{"formula": "tetragonal ZrTi2Ir3", "sg": "P4/mmm, No. 123", "xc": "r²SCAN", "magnitude of the Ti quadrupole coupling constant [MHz]": 6.47, "highest-frequency Ti NQR line [MHz]": 1.39}